Calculated properties

## RbCdGeAs2 (P-1, No. 2), (001) facet, 12.2 Å slab
HISS results
calculated E_g: 1.87 eV

## HfZrC (P3m1, No. 156), neutral vacant C site (Va_C), 27-atom host supercell, chemical potentials taken from the elemental phases
hybrid DFT (HSE06) results
remark: doubtful: it includes the strain energy of another functional's geometry
E_f: 2.82 eV

## NbW2S3Te3 (Cm, No. 8), neutral vacant W site (Va_W) (10-fold site), 27-atom simulation cell
r2SCAN+rVV10 results
density of electronic states g(E) within roughly 0.4 eV on either side of the Fermi level: 0.405 states/eV per atom

## RhPt8Al2 (C2/m, No. 12), (001) facet, 17.7 Å slab
HSEsol results
density of electronic states g(E) within roughly 0.2 eV on either side of the Fermi level: 0.560 states/eV per atom

## CoCu6 (R-3m, No. 166), (10-11) facet, 10.8 Å slab
DFT (r2SCAN) results
net spin moment: 0.26 μB/atom

## ScRhGaAl4 (P4/mmm, No. 123), neutral Ga interstitial (Ga_i), 28-atom host supercell, chemical potentials taken from the elemental phases
DFT (PBEsol) results
remark: doubtful: a label or description may not fit the structure that was computed
E_f: 1.65 eV

## In2AlAs2Sb (I-4m2, No. 119), (100) facet, 6.5 Å slab
SCAN+rVV10 results
IP: 4.81 eV

## Zr2AuB2 (Cmmm, No. 65), (110) facet, 9.1 Å slab
MVS results
work function Φ: 3.24 eV